Computed values

amorphous Si3N4 with 4.3 F and 4.3 NH per nm², reaction N-H* + Hf(MeCp)2Me(OMe) → N-Hf(MeCp)2Me* + MeOH (Hf(MeCp)2Me(OMe) = methoxo(methyl)bis(methylcyclopentadienyl)hafnium), 1.16 nm² cell, gas at 10 Pa by transition-state theory on ωB97M-V//r²SCAN+rVV10 (remark: r2SCAN+rVV10 missed its lab check on sticking probabilities; its edge-sharing tetrahedra may be unusually reactive; one patch of a glass that a learned potential made; the slab has a lower form; with estimated vibrations) -> Arrhenius activation energy of the reaction from the adsorbed state (250 °C) 1.15 eV, log10 of the rate constant of the reaction from the adsorbed state in s⁻¹ (250 °C) 0.3, log10 of the reverse rate constant in s⁻¹ (250 °C) 5.2, log10 of the reaction probability per collision (250 °C) -8.7